Computed values

Q: What does harmonic transition-state theory on optB88-vdW//rev-vdW-DF2 give for the reaction SiH4* → SiH3* + H* on Ru(0001) precovered with 11.8 F per nm² (1.02 nm² cell) (remark: the same calculation in rev-vdW-DF2 missed its lab check on clean surfaces' barriers; the barrier may be too high, as the path starts above the reactants' lowest state; the layer rearranges into a higher form than its reference, and a lower one may exist; a lower path, on which other bonds change too, may exist; the barrier may be too low, as DFT didn't follow the whole path; any barrier to entering the layer is left out)?
A: The log10 of the reaction probability per collision from the gas (300 °C, if the layer doesn't block it) is -3.6.

Task: estimate the harmonic transition-state theory on rev-vdW-DF2 result for the reaction Rh(MeCp)(chd)* → Rh(MeCp)* + chd* on Rh(211) precovered with 1.7 (MeCp) per nm² (1.78 nm² cell, chd: 1,3-cyclohexadiene) (remark: this method missed its lab check on clean surfaces' barriers; the layer has a lower arrangement that the search missed; DFT didn't follow the whole path; may be too fast, as any rise to the separated fragments isn't counted).
Answer: log10 of the reaction probability per collision from the gas (300 °C, if the layer doesn't block it) 0.0

Q: What does harmonic transition-state theory on r2SCAN+rVV10//rev-vdW-DF2 give for the reaction Mo((CH3)3CN)2Cl2* → Mo((CH3)3CN)Cl2* + (CH3)3CN* on Mo(110) precovered with 2.3 (CH3)3CN per nm² (cell cross-section 1.75 nm^2) (remark: the same calculation in rev-vdW-DF2 missed its lab check on clean surfaces' barriers; the barrier may be too high, as the path starts above the reactants' lowest state; may be too fast, as any rise to the separated fragments isn't counted)?
A: The log10 of the reaction probability per collision from the gas (300 °C, if the layer doesn't block it) is 0.0.

Task: estimate the harmonic transition-state theory on rev-vdW-DF2 result for Ir(CH2CHCH2)(CO)3(ads) → Ir(CO)3(ads) + CH2CHCH2(ads) on O-covered Ir(211), initial O coverage 7.7 atoms nm⁻² (cell cross-section 1.82 nm^2) (remark: this method missed its lab check on clean surfaces' barriers; the barrier may be too high, as the path starts above the reactants' lowest state; a lower path may have been missed; may be too fast, as any rise to the separated fragments isn't counted).
Answer: log10 of the reaction probability per collision from the gas (300 °C, if the layer doesn't block it) 0.0